orthorhombic C1 Mg2 Y3 (#65) by DFT-r2SCAN -> states at the Fermi level per eV per atom of its element (Y 4d) 0.81, states at the Fermi level per eV per atom of its element (C 2p) 0.10
monoclinic Bi1 Cl4 In1 (#15) by DFT-HSE06 -> calculated band gap 3.0 eV
rhombohedral Al8 Mg1 Sr3 (#160) by DFT-r2SCAN -> electrons per atom (filled shells, Al 3p) 2.5, band centre from the Fermi level (filled shells, Al 3p) -2.75 eV
orthorhombic Hf5 Mn6 Nb1 (#71) by DFT-r2SCAN -> Curie temperature 1180 K, mean field temperature 1520 K, Curie Weiss temperature 1510 K